formula & space group & case & theory & remark & result & observed \\
\hline
Ag1 Au2 Sr1 Zn2(10$\bar{1}$0) surface & P$\bar{3}$m1, No. 164 & 11.6 Å film & MS-B86bl & doubtful: it includes the strain energy of another functional's geometry & surface energy 0.97 J/m2 & - \\
Fe1 Nb2 Pt1 Sn2 & I$\bar{4}$2d, No. 122 & - & DD-r2SCANH & - & calculated band gap 0.91 eV & - \\
Cd1 Sb5 Si2 Ti4 & Cm, No. 8 & far pair & LDA & - & density of states within about 0.4 eV of the Fermi level 0.595 states/eV per atom & - \\
Ag1 Al2 Cu2 & P4/mbm, No. 127 & - & r²SCAN & - & formation energy -0.10 eV/atom & - \\
Ag1 Pt2 S3 & P$\bar{3}$m1, No. 164 & - & LDA & doubtful: it includes the strain energy of another functional's geometry & formation energy -0.41 eV/atom & - \\
Ag1 Cu4 Zn5(101) surface & P4/mmm, No. 123 & 11.2 Å film & GGA-PBEsol & - & density of states within about 0.2 eV of the Fermi level 0.266 states/eV per atom & - \\
Fe1 Mg1 P2 Ru1 & I$\bar{4}$m2, No. 119 & substitutional Ni on the Ru site (NiRu), 1 in 5 & PET-OMat-S (machine-learned potential) & - & substitution energy 0.30 eV & - \\
As1 Cu3 S2 Se2 & Fmm2, No. 42 & substitutional Ge on the As site (GeAs), 1 in 4 & HSE & - & density of states within about 0.4 eV of the Fermi level 0.241 states/eV per atom & - \\
Sb2 Te3 & P$\bar{3}$m1, No. 164 & atomically thin sheet, 2 layers & r2SCAN+D4 & - & calculated band gap 0.66 eV & Sb2 Te3 (phase not stated): band gap 0.3 eV (approximate value, p-type) \\
Co2 Rh1 Ti1 & P4/mmm, No. 123 & neutral Ti on the Rh site (TiRh), 32-atom cell & r2SCAN+rVV10 & - & density of states within about 0.4 eV of the Fermi level 1.075 states/eV per atom & - \\
Bi1 K2 Mg4 Rb2 Sb3 & I4mm, No. 107 & - & r2SCAN+rVV10 & - & electron effective mass 0.15 m_e & - \\
Cd2 Cu1 Ga1 S1 Te3 & Cm, No. 8 & - & PET-OMat-S (machine-learned potential) & - & formation energy -0.39 eV/atom & - \\